Computed values

sodium silver gallium bromide NaAgGa₂Br₈ (space group Amm2) / PBE0 (remark: doubtful: it includes the strain energy of another functional's geometry) / mixing energy relative to NaGaBr₄ and AgGaBr₄ in the Cmcm structure: 1.899 meV/atom